Simulation summary

We ran rev-vdW-DF2//r2SCAN+rVV10 on the reaction [C4H11O2Si]* + Ru(tmm)(CO)3 → [C4H11O2Si]Ru(tmm)(CO)2* + CO (Ru(tmm)(CO)3 = tricarbonyl(trimethylenemethane)ruthenium) at a full inhibitor layer of butyltrihydroxysilane (bound by Si(nBu)(OH)3 + H* → SiC4H11O2* + H2O; 2.8 per nm²), less one molecule per cell, on a-SiO2 (4.1 OH/nm²) (lateral cell area: 1.45 nm²) (remark: not checked against measurements; from a constrained structure, not a true saddle; one patch of a glass that a learned potential made; the slab has a lower form) and found that its transition-state energy referenced to the reactants at infinite separation is 1.24 eV and its energy barrier with respect to the adsorbed state is 1.80 eV. When the reaction RuO4 → RuO4* (in which the surface's Si-N bond parts) at a full inhibitor layer of 2,2,6,6-tetramethyl-3,5-heptanedione (enol) (bound by Hthd + NH2* → C11H19O2* + NH3; 1.7 per nm²), less one molecule per cell, on a-Si3N4 with 4.3 NH2/nm² and 4.3 NH/nm² (lateral cell area: 1.16 nm²) is calculated with optB88-vdW//r2SCAN+rVV10 (remark: not checked against measurements; from a constrained structure, not a true saddle; its edge-sharing tetrahedra may be unusually reactive; one patch of a glass that a learned potential made; the reference layer relaxed to a lower form; the slab has a lower form), the transition-state energy referenced to the reactants at infinite separation is 3.50 eV, the energy barrier with respect to the adsorbed state is 4.40 eV and the ΔE_TS, inhibited minus uninhibited surface, each at its best site is 3.32 eV.